First-principles data

Formula  Symmetry  Theory  Modulus of elasticity in shear [GPa]  E-modulus [GPa]
BaLu$_{2}$O$_{4}$  Pnma  r2SCAN+rVV10  72  185
Cd$_{2}$Mg$_{2}$SeTe$_{3}$  Cmm2  r2SCAN+rVV10  14  37
dipotassium trithionate (K$_{2}$S$_{3}$O$_{6}$)  Pnma  r2SCAN  9  22
CoRh  P4/mmm  r2SCAN  95  250